{"formula": "CrV₃", "sg": "Immm", "case": "(0 1 0) face, slab thickness = 8.3 Å", "xc": "DFT-r2SCAN", "density of states within about 0.2 eV of the Fermi level [states/eV per atom]": 1.219}